{"compound": "ordered Hg₀.₂₅Cd₀.₇₅Se", "space_group": "P-43m, cubic", "system": "indium-on-cadmium substitution (In_{Cd}), in the growth limit that most favours this defect", "method": "r²SCAN+rVV10 with HSE06 band edges", "defect formation energy at mid-gap [eV]": -0.44}